- Sr₈H₈I₅Br₃ (#6): r2SCAN+rVV10 enthalpy of formation -1.5 eV/atom